DFT results

When the reaction HCOOH* → HCO* + OH* on Mo(110) precovered with 1.1 PhMe per nm² (supercell area of 1.75 nm²) is calculated with r2SCAN+rVV10//rev-vdW-DF2 (remark: the same calculation in rev-vdW-DF2 missed its lab check on clean surfaces' barriers; the clean surface's cell may differ in width), the change in transition-state energy from the clean surface, with both energies relative to the gas is 0.05 eV.
We ran RPBE//rev-vdW-DF2 on the reaction N2H4* → 2 NH2* on Ru(0001) precovered with 3.1 Me-amd per nm² (1.59 nm² cell, Me-amd: N,N'-dimethylacetamidinate) (remark: the clean surface's cell may differ in width) and found that its change in transition-state energy from the clean surface, with both energies relative to the gas is 1.75 eV.